Computed values

DFT-PBEsol run on Hg1 Mn2 Sn1 [Pmmm] (remark: not the ground state; doubtful: it includes the strain energy of another functional's geometry) finished: formation energy = 0.30 eV per atom
optB86b-vdW run on Te3 V2 [R-3] (remark: doubtful: it includes the strain energy of another functional's geometry) finished: formation energy = -0.28 eV per atom
DFT-PBE run on Ge1 Pt2 Si1 [P2_1/m] finished: formation energy = -0.55 eV per atom
DFT-PBEsol run on GeSb2Se4 [R-3m] (remark: doubtful: it includes the strain energy of another functional's geometry) finished: formation energy = -0.09 eV per atom